{"compound": "AlAs3In2", "space_group": "P3m1, No. 156", "system": "point defect Vac_As^× (next to 4 In), 24-atom cell", "method": "DFT-PBE", "remark": "doubtful: the moment doesn't fit the electron count, so bands are partly filled on this k-mesh", "net spin magnetic moment per cell [μ_B]": 0.777, "highest spin moment of any atom [μ_B]": 0.036}
{"compound": "BiSb3Se4Te2", "system": "point defect Br_Se (site 4 of 4) in a sheet, 1 in 8", "method": "DFT-PBEsol", "remark": "doubtful", "net spin magnetic moment per cell [μ_B]": 0.261, "highest spin moment of any atom [μ_B]": 0.015}
{"compound": "CsHIK", "space_group": "P4mm, No. 99", "system": "point defect Te_I, 1 in 8", "method": "DFT (LDA)", "net spin magnetic moment per cell [μ_B]": 1, "highest spin moment of any atom [μ_B]": 0.140}
{"compound": "post-perovskite MgGeO3", "space_group": "Cmcm", "system": "neutral Mg vacancy, 30-atom cell", "method": "PBEsol+D3(BJ)", "net spin magnetic moment per cell [μ_B]": 2, "highest spin moment of any atom [μ_B]": 0.364}
{"compound": "In3GaSe4", "space_group": "P3m1", "system": "Bi substituting for Se (site 3 of 4), 1 in 16", "method": "PBE+D3(BJ)", "remark": "doubtful: the moment doesn't fit the electron count, so bands are partly filled on this k-mesh", "net spin magnetic moment per cell [μ_B]": 0.556, "highest spin moment of any atom [μ_B]": 0.170}
{"compound": "K2NbO6Ta", "space_group": "P4/mmm, No. 123", "system": "point defect H_i^×, 40-atom cell", "method": "DFT-PBE", "remark": "doubtful", "net spin magnetic moment per cell [μ_B]": 0.403, "highest spin moment of any atom [μ_B]": 0.125}
{"compound": "Hf2O6Ti", "space_group": "C222, No. 21", "system": "point defect Ag_Hf, 12.5% Ag", "method": "DFT-PBEsol", "net spin magnetic moment per cell [μ_B]": 1, "highest spin moment of any atom [μ_B]": 0.173}
{"compound": "O7Sn2Sr3", "space_group": "Cmcm, No. 63", "system": "point defect Nb_Sn, 1 in 4", "method": "DFT-PBEsol", "remark": "doubtful", "net spin magnetic moment per cell [μ_B]": 0.372, "highest spin moment of any atom [μ_B]": 0.270}
{"compound": "GaAlP2", "space_group": "P3m1", "system": "neutral Al vacancy (site 2 of 3), 36-atom cell", "method": "DFT-PBEsol", "remark": "doubtful", "net spin magnetic moment per cell [μ_B]": 0.122, "highest spin moment of any atom [μ_B]": 0.026}
{"compound": "Cr2F3Cl3", "system": "Co substituting for Cr in a sheet, 25% Co", "method": "DFT-PBEsol", "remark": "doubtful: the moment doesn't fit the electron count, so bands are partly filled on this k-mesh", "net spin magnetic moment per cell [μ_B]": 11.91, "highest spin moment of any atom [μ_B]": 2.693}
{"compound": "AgORb", "space_group": "I4/mmm, No. 139", "system": "point defect Pb_Ag, 1 in 12", "method": "DFT (LDA)", "remark": "doubtful: the moment doesn't fit the electron count, so bands are partly filled on this k-mesh", "net spin magnetic moment per cell [μ_B]": 0.750, "highest spin moment of any atom [μ_B]": 0.439}
{"compound": "ZrO2", "space_group": "P42/nmc", "system": "Y substituting for Zr, 1 in 8", "method": "DFT-r2SCAN", "net spin magnetic moment per cell [μ_B]": 0.992, "highest spin moment of any atom [μ_B]": 0.078}
{"compound": "NNa3O3", "space_group": "I4cm, No. 108", "system": "point defect F_O (2-fold site), 8.33% F", "method": "DFT (LDA)", "net spin magnetic moment per cell [μ_B]": 1, "highest spin moment of any atom [μ_B]": 0.278}
{"compound": "In2PN", "space_group": "P-4m2", "system": "Ge substituting for P, 1 in 8", "method": "HSE03", "remark": "doubtful", "net spin magnetic moment per cell [μ_B]": 0.250, "highest spin moment of any atom [μ_B]": 0.044}
{"compound": "Ge3N4", "space_group": "I-43d", "system": "neutral Ge vacancy, 28-atom cell", "method": "DFT-r2SCAN", "net spin magnetic moment per cell [μ_B]": 4, "highest spin moment of any atom [μ_B]": 0.295}
{"compound": "CCsNS", "space_group": "Pnma, No. 62", "system": "point defect Al_C, 1 in 8", "method": "DFT-r2SCAN", "net spin magnetic moment per cell [μ_B]": 1, "highest spin moment of any atom [μ_B]": 0.572}
{"compound": "Be4CdS3Se2", "space_group": "R3m, No. 160", "system": "point defect Be_S^× (site 1 of 3), 40-atom cell", "method": "r²SCAN+D3(BJ)-ATM", "remark": "doubtful", "net spin magnetic moment per cell [μ_B]": 2}
{"compound": "corundum-type In2O3", "space_group": "R-3c", "system": "Cd substituting for In, 25% Cd", "method": "DFT-PBE", "net spin magnetic moment per cell [μ_B]": 1, "highest spin moment of any atom [μ_B]": 0.109}
{"compound": "2H-I2Pb", "system": "point defect Vac_I^×, under -3% of biaxial strain in the (0001) plane, 27-atom cell", "method": "DFT (LDA)", "remark": "doubtful: the moment doesn't fit the electron count, so bands are partly filled on this k-mesh", "net spin magnetic moment per cell [μ_B]": 0.749, "highest spin moment of any atom [μ_B]": 0.049}
{"compound": "Hf2S2Se4Zr", "space_group": "Cm, No. 8", "system": "point defect As_S, 1 in 6", "method": "DFT (LDA)", "remark": "doubtful", "net spin magnetic moment per cell [μ_B]": 0.001, "highest spin moment of any atom [μ_B]": 0.000}
{"compound": "Al2As5Ga3", "space_group": "Cm, No. 8", "system": "point defect Vac_As^× (site 2 of 3), 30-atom cell", "method": "DFT-r2SCAN", "remark": "doubtful: the moment doesn't fit the electron count, so bands are partly filled on this k-mesh", "net spin magnetic moment per cell [μ_B]": 0.555, "highest spin moment of any atom [μ_B]": 0.050}
{"compound": "Al2As2GaP", "space_group": "P3m1, No. 156", "system": "point defect P_i^×, 24-atom cell", "method": "DFT-PBEsol", "remark": "doubtful: the moment doesn't fit the electron count, so bands are partly filled on this k-mesh", "net spin magnetic moment per cell [μ_B]": 0.554, "highest spin moment of any atom [μ_B]": 0.076}
{"compound": "cristobalite-type BO4P", "system": "point defect Hg_B, 1 in 8", "method": "DFT-PBEsol", "net spin magnetic moment per cell [μ_B]": 1, "highest spin moment of any atom [μ_B]": 0.193}
{"compound": "La2Na2O10Si3", "space_group": "I4/mmm, No. 139", "system": "point defect F_O (site 2 of 4), 5% F", "method": "r²SCAN+D3(BJ)", "remark": "doubtful", "net spin magnetic moment per cell [μ_B]": 0.249, "highest spin moment of any atom [μ_B]": 0.020}
{"compound": "orthorhombic tridymite (SiO2)", "space_group": "C2221", "system": "Ga substituting for Si, 1 in 12", "method": "PBE+D3", "net spin magnetic moment per cell [μ_B]": 1.001, "highest spin moment of any atom [μ_B]": 0.147}
{"compound": "MgMn4O6", "space_group": "P-1, No. 2", "system": "point defect Cr_Mn (site 1 of 2), 1 in 12", "method": "r²SCAN+rVV10", "net spin magnetic moment per cell [μ_B]": 3, "highest spin moment of any atom [μ_B]": 3.803}
{"compound": "alpha-quartz GeO2", "space_group": "P3221", "system": "neutral Ge vacancy, 27-atom cell", "method": "DFT (LDA)", "remark": "doubtful", "net spin magnetic moment per cell [μ_B]": 4}
{"compound": "Mg2SSe", "space_group": "R3m", "system": "Sb substituting for Mg (next to 3 S and 1 Se), 1 in 14", "method": "LAK", "net spin magnetic moment per cell [μ_B]": 1, "highest spin moment of any atom [μ_B]": 0.289}
{"compound": "AlClH6O4", "space_group": "C2/c, No. 15", "system": "point defect Cu_i^×, 48-atom cell", "method": "DFT-PBE", "net spin magnetic moment per cell [μ_B]": 1, "highest spin moment of any atom [μ_B]": 0.742}
{"compound": "alpha-LiAlO2", "space_group": "R-3m", "system": "neutral H interstitial, 28-atom cell", "method": "SCAN", "net spin magnetic moment per cell [μ_B]": 1, "highest spin moment of any atom [μ_B]": 0.341}
{"compound": "Al3AsGa2P4", "space_group": "Cm, No. 8", "system": "point defect Ga_P^× (site 3 of 4), 30-atom cell", "method": "DFT-PBE", "remark": "doubtful: the moment doesn't fit the electron count, so bands are partly filled on this k-mesh", "net spin magnetic moment per cell [μ_B]": 1.002, "highest spin moment of any atom [μ_B]": 0.133}
{"compound": "S3Sb2", "space_group": "C2/m, No. 12", "system": "point defect Pb_Sb (3-fold site), 1 in 12", "method": "DFT-HSE06", "remark": "doubtful", "net spin magnetic moment per cell [μ_B]": 1}